| formula | space group | system | theory | remark | result | observed |
|---|---|---|---|---|---|---|
| polar-face SiO<sub>2</sub>/4H-SiC interface model 4 | - | C dangling bond (backed by three Si) (charge -1; 0.9 Å into the 4H-SiC from the interface at the C face (000-1) of 4H-SiC; nearest its centre are C at 0.0 Å, Si at 1.8 Å and Si at 1.8 Å) in a stack | PBEsol on HSE06 geometries | atoms' shifts narrowly missed their lab check; one small model of the interface | initial-state C 1s binding-energy shift caused by the defect (one atom 0.0 Å from the defect's centre) -1.69 eV; initial-state Si 2p binding-energy shift caused by the defect (mean over 2 atoms 1.8 Å from the defect's centre, the lower in value of 2 sorts there) -0.87 eV; initial-state Si 2p binding-energy shift caused by the defect (one atom 1.8 Å from the defect's centre, the higher in value of 2 sorts there) -0.80 eV; initial-state C 1s binding-energy shift caused by the defect (mean over 2 atoms 3.0 Å from the defect's centre, the lower in value of 2 sorts there) -0.61 eV; initial-state C 1s binding-energy shift caused by the defect (mean over 3 atoms 3.0 Å from the defect's centre, the higher in value of 2 sorts there) -0.55 eV; initial-state Si 2p binding-energy shift caused by the defect (one atom 3.0 Å from the defect's centre) -0.46 eV | - |
| bare Cu(111) surface | - | reaction RuO4 → RuO3* + O* at a full inhibitor layer of pyrrole (bound by pyrrole → C4H4N* + ½ H2; 4.0 per nm²), less one molecule per cell,, 1.48 nm² surface unit cell | rev-vdW-DF2//r2SCAN+rVV10 | not checked against measurements; a structure isn't fully relaxed | reaction energy (from the separated reactants to the adsorbed products) -1.93 eV | - |
| amorphous Si3N4 | - | reaction Si-N + H2 → Si-H + H-N of one molecule with one Si-N bond, at one 1.66 Å bond picked for a low transition state and for a low product, with the attacked Si bonded to 4 N, and the leaving N to 2 Si at an angle of 113° to the bond | PBE0-D3(BJ) on r2SCAN+rVV10 geometries | a learned potential made the glass | calculated gap of the cell at Γ (before the molecule comes) 4.89 eV; calculated gap of the cell at Γ (with the molecule beside it, before it reacts) 4.83 eV | - |
| periodic bulk crystal of MgO | Fm-3m | etch reaction MgO(s) + 2 HCl(g) + NH3(g) → MgCl2(NH3)(g) + H2O(g) | r2SCAN+rVV10 | - | overall reaction energy per atom removed 0.19 eV | - |
| amorphous SiO<sub>2</sub> with 4.1 OH/nm² | - | reaction O-[C3H9Si]* + Hf(NO3)4 → O-Hf(NO3)3* + [C3H9Si]NO3 at a full inhibitor layer of (dimethylamino)trimethylsilane (bound by SiMe3(NMe2) + H* → SiC3H9* + C2H7N; 2.8 per nm²), less one molecule per cell,, at a gas pressure of 10 Pa, in a 1.45 nm² simulation cell | transition-state theory on ωB97M-V//r2SCAN+rVV10 | not checked against measurements; one patch of a glass that a learned potential made; the slab has a lower form; with estimated vibrations | log10 of the rate constant of the reaction from the adsorbed state in s⁻¹ (250 °C) -5.4 | - |
| CH<sub>3</sub>* + O* → CH<sub>2</sub>* + OH* on W(110) | - | - | harmonic transition-state theory on rev-vdW-DF2 | this method missed its lab check on barriers | log10 of the forward rate constant in s⁻¹ (200 °C, per site at unit coverages) -0.7; log10 of the forward rate constant in s⁻¹ (300 °C, per site at unit coverages) 1.7; log10 of the forward rate constant in s⁻¹ (400 °C, per site at unit coverages) 3.4; log10 of the backward rate constant in s⁻¹ (300 °C, per site at unit coverages) 8.9 | - |
| Sc<sub>2</sub>Ru<sub>12</sub>P<sub>7</sub> | P-6 | r2SCAN-relaxed structure | LAK + Boltzmann transport with a constant mean free path | the same calculation in r2SCAN missed its lab check; so anisotropic that a polycrystal's value can lie far from the mean | ordinary weak-field Hall coefficient at 295 K (negative if electron-like) (field along a) 4.86 ×10⁻¹⁰ m³/C; ordinary weak-field Hall coefficient at 295 K (negative if electron-like) (field along c) 10.1 ×10⁻¹⁰ m³/C; ordinary weak-field Hall coefficient at 295 K (negative if electron-like) (averaged over directions) 6.60 ×10⁻¹⁰ m³/C | - |
| stack of α-In2Se3-type Ga2Se3 (fourfold side down), α-In2Se3-type Ga2Se3 (fourfold side up) and α-In2Se3-type Ga2Se3 (fourfold side down) (bottom to top) in AbBcA BaCcB CaAbC stacking | - | registry given bottom first, anions in caps | HSE06 on r2SCAN+rVV10 geometries | not checked against measurements | share of the conduction band minimum on layer 2 from the bottom 46 %; share of the conduction band minimum on layer 3 from the bottom 39 % | - |
| Al<sub>2</sub>O<sub>3</sub> | R-3c | corundum structure, (11-20)[1-100] shear, all other stress components relaxed | HSE06 on r2SCAN geometries | the same calculation in r2SCAN missed its lab check; in r2SCAN an instability sets in before the peak | ideal shear strength (estimated at r2SCAN's peak strain) 19.9 GPa | - |
| gaseous ClO3 | - | name: chlorine trioxide | ωB97M-V without VV10//ωB97X-D3(BJ) | not checked against measurements | mean static electronic polarizability 4.56 Å³ | - |
| free pair of neutral phosphorus and bromine atoms | - | head-on approach along the lowest potential curve found, at the stated c.m. energy | scalar-relativistic Hartree-Fock | not checked against measurements | distance of closest approach (at 1 eV) 1.783 Å; distance of closest approach (at 3 eV) 1.687 Å; distance of closest approach (at 10 eV) 1.511 Å; distance of closest approach (at 30 eV) 1.294 Å; distance of closest approach (at 100 eV) 1.007 Å; distance of closest approach (at 300 eV) 0.737 Å | - |
| Si(100)-(2×1):H (one H on each dimer atom) with 0.8 H per nm² replaced by Cl | - | surface unit cell of 1.18 nm² | r2SCAN+rVV10 | from a provisional projection | mean ICOHP of the intact back bonds to Si before the modification (surface Si bonded to 1 Cl of the added atoms) -5.35 eV; mean ICOHP of the intact back bonds to Si after the modification (surface Si bonded to 1 Cl of the added atoms) -5.35 eV | - |
| amorphous InGaZnO<sub>4</sub> with a low mass density of 4.75 g cm⁻³ | - | Ga atom (with a share of the trapped electrons; neighbours O at 1.85, 1.88 and 2.02 Å; nearest metal In at 2.88 Å; 1.4 Å from the defect) at an O vacancy (charge 0; the missing O was bonded to 2 In and 1 Ga; nearest metals Ga at 1.4 Å, In at 1.7 Å, In at 2.3 Å, Ga at 3.3 Å and Zn at 3.8 Å) | HSE06 ΔSCF on r2SCAN geometries | not checked against measurements; a learned potential made the glass | core-level Ga 2p binding-energy shift (relative to its element's mean in the defect-free film) -0.29 eV | - |
| CuAu-I ordered InGaAs<sub>2</sub> | P-4m2 | pair made of a H interstitial and a Ga vacancy, chemically ordered alloy, most stable configuration at every charge state | r2SCAN | not checked against measurements | transition level above valence band (0/-1) 0.00 eV; pressure coefficient of the transition level's height above the valence band (0/-1) -1 meV/GPa; pressure coefficient of the transition level's depth below the conduction band (0/-1) 97 meV/GPa | - |
| gas-phase dissociative electron attachment e⁻ + GeMe3I → GeMe3⁻ + I | - | - | ωB97M-V//ωB97X-D3(BJ) | not checked against measurements | thermochemical threshold energy at 0 K 1.90 eV | - |
| reaction WCl<sub>5</sub>* + Si* → WCl<sub>4</sub>* + SiCl* on Si-terminated tetragonal WSi<sub>2</sub>(112) | - | - | harmonic transition-state theory on RPBE//rev-vdW-DF2 | a lower path, on which other bonds change too, may exist; a reactant or product has no intact minimum | log10 of the forward rate constant in s⁻¹ (200 °C, per site at unit coverages) 2.1; log10 of the forward rate constant in s⁻¹ (300 °C, per site at unit coverages) 3.9; log10 of the forward rate constant in s⁻¹ (400 °C, per site at unit coverages) 5.2 | - |
| anatase TiO<sub>2</sub> supercell of 8 formula units with 2 Ti replaced by Ga and 2 H added interstitially | - | lowest in energy of the arrangements tried, cell shape and volume relaxed | HSE06 on r2SCAN+rVV10 geometries | the same calculation in r2SCAN+rVV10 missed its lab check; these methods wrongly put other TiO2 phases below rutile | energy relative to the rutile phase -11.1 meV per formula unit | - |
| polar orthorhombic HfO<sub>2</sub> whose cation sites are 6.25% Gd and 3.12% Si, with 1.56% of the O sites vacant to compensate | - | cell relaxed to zero stress, single Hf<sub>29</sub>Gd<sub>2</sub>SiO<sub>63</sub> SQS, all units switched together via the tetragonal structure | r2SCAN+rVV10 | this method missed its lab check; real films switch at far lower fields | intrinsic coercive field from the path's steepest slope (forward) 10.4 MV/cm; intrinsic coercive field from the path's steepest slope (backward) 7.8 MV/cm | - |
| a-InGaZnO (In:Ga:Zn = 4:2:3) | - | O atom (bonded to 4 In; 3.42 Å from the defect) at interstitial H (charge -1; as a hydroxyl; nearest metals In at 2.6 Å, In at 2.7 Å, In at 3.0 Å, Zn at 3.0 Å and In at 3.2 Å) | HSE06 on r2SCAN geometries | such values missed their lab check; a learned potential made the glass; metals trap two of the electrons, and in HSE06 such forms are almost never as stable as charge +1 | quadrupole coupling C_Q of ¹⁷O 2.44 MHz | - |
| gas-phase dissociation ZrCl2(NEt2) → ZrCl(NEt2) + Cl | - | - | ωB97M-V//ωB97X-D3(BJ) | not checked against measurements; a ground state's spin is unsure | bond dissociation energy at 0 K 5.46 eV | - |
| AlMe2(OiPr) adsorbed on hydroxylated hexagonal La2O3(0001), with 10.0 OH per nm² | - | coverage 0.83 per nm², intact | r2SCAN+rVV10 | one of several forms of this termination; the surface is metastable, as it has a lower form | net Bader charge on the adsorbate -0.01 e; vacuum level shift on adsorption 0.58 eV | - |
| the gas-phase dissociative ionization e⁻ + GaF(OH)2 → GaF(OH)⁺ + OH + 2 e⁻ | - | - | ωB97M-V//ωB97X-D3(BJ) | not checked against measurements | thermochemical threshold energy at 0 K 12.72 eV | - |
| zinc-blende GaAs | - | Li interstitial, defects of charge +1 at 1 × 10²⁰ cm⁻³, no scattering by free electrons or holes | r2SCAN + T-matrix and Boltzmann transport | this method missed its lab check on dopants that give free carriers; the defect's scattering is probably a little low | lattice thermal conductivity at 300 K (with only the defect's force-constant change, as if it had no mass) 35.8 W/(m K) | - |
| Hf<sub>2</sub>Pd | I4/mmm | - | r2SCAN | - | lattice constant a 3.268 Å; lattice constant c 10.825 Å | a = 3.251, c = 11.061 Å (C11b) |